formula  space group  case  functional  calculated smallest valence-to-conduction band gap at the same k-point [eV]
Sr2SnO2S2  C2/m  -  HSE12s  3.717
Cd3Zn3Se5Te  P3m1  -  WC  0.458
trigonal H2Ca2O3  P-3m1  uniaxial strain ε = -0.8% along [11-20]  LDA  3.837
triclinic C9H11NO3  P1  2 GPa  evGW0@r²SCAN  5.976